First-principles data

Within transition-state theory on HSE06-D3(BJ)//r2SCAN+rVV10, the etch step (*O)3SiF + CF2(g) → (*O)2SiF-CF2-*O (CF2 inserting into the Si-O back bond) on SiO₂(101) surface in the α-cristobalite phase with a silanol number of 4.9 OH/nm² (single silanols) (simulation cell of 1.63 nm²) (remark: r2SCAN+rVV10 missed its lab check on barriers) is found to have a log10 of the rate of crossing the barrier in s⁻¹ (from the gas at 1 Torr, per free site, 25 °C) of -7.5, a log10 of the rate of crossing the barrier in s⁻¹ (from the gas at 1 Torr, per free site, 250 °C) of -3.9, a log10 of the rate of crossing the barrier in s⁻¹ (from the gas at 1 Torr, per free site, 600 °C) of -1.8, a log10 of the rate constant of crossing the barrier in s⁻¹ (from the adsorbed state, 25 °C) of -2.7, a log10 of the rate constant of crossing the barrier in s⁻¹ (from the adsorbed state, 250 °C) of 3.3 and a log10 of the rate constant of crossing the barrier in s⁻¹ (from the adsorbed state, 600 °C) of 6.4.

The etch step (*Si)2(*SiH)SiH + Br2(g) → (*Si)2SiHBr + *SiHBr (Br2 breaking the Si-Si dimer bond) on Si(100)-(2×1):H with one H on each dimer atom (surface area of 1.18 nm² per cell) was studied in transition-state theory on r2SCAN+rVV10 (remark: this method missed its lab check on barriers; a lower path may exist), where its log10 of the rate of crossing the barrier in s⁻¹ (from the gas at 1 Torr, per free site, 25 °C) equals 0.7, its log10 of the rate of crossing the barrier in s⁻¹ (from the gas at 1 Torr, per free site, 250 °C) equals 1.4, its log10 of the rate of crossing the barrier in s⁻¹ (from the gas at 1 Torr, per free site, 600 °C) equals 1.9, its log10 of the rate constant of crossing the barrier in s⁻¹ (from the adsorbed state, 25 °C) equals 5.7, its log10 of the rate constant of crossing the barrier in s⁻¹ (from the adsorbed state, 250 °C) equals 8.6 and its log10 of the rate constant of crossing the barrier in s⁻¹ (from the adsorbed state, 600 °C) equals 10.2.